DFT results

DFT-r2SCAN gives interstitial H near the interface of Al2O3 on In-terminated InP(001) (0.7 Å into the amorphous Al2O3 from interface 2, the lower cation-terminated (001) face of InP against Al2O3, bonded to 1 O at charge +1, bonded to 1 In at charge -1) (remark: one site in one model; shallow levels aren't counted; includes a wider rearrangement of the stack; its depth differs with its charge) a stable charge across the gap of InP of 1 e.